Calculated properties

With DFT-r2SCAN, we obtain for an O atom (bonded to 1 Ga and 2 Zn at 1.86 to 1.98 Å) in InGaZnO4 in the amorphous phase (melt-quench model no. 6, without defects) (remark: such values missed their lab check; a learned potential made the glass) a ¹⁷O quadrupole coupling constant (C_Q) of -3.24 MHz and an asymmetry parameter η of the electric field gradient tensor of 0.86.